DFT results

## orthorhombic SnHgCu2Te2S2 in Fmm2
r2SCAN+rVV10 results
DOS-weighted average phonon frequency ωav: 140 cm^-1
first-moment Debye temperature: 269 K
largest phonon band gap: 23 cm^-1
zero-point energy (ZPE): 26.1 meV atom⁻¹
cv at 298 K: 0.248 J g⁻¹ K⁻¹